First-principles data

rubidium calcium zinc fluoride (Rb2CaZnF6) (Fm-3m), O_{F}, 1 out of 24 by DD-RSH-CAM → net spin moment of the cell 1 μB